Computed values

Compound & Case & Theory & Remark & 298 K enthalpy of reaction [kJ/mol] \\
\hline
gas-phase reaction Co(iPr-amd)2 → Co(CH3CH(CH3)NC(CH3)NCHCH3)(iPr-amd) + CH3 & iPr-amd: N,N'-diisopropylacetamidinate & r²SCAN-D4//PBE0-D3(BJ) & not checked against measurements; a ground state's spin is unsure & 242.0 \\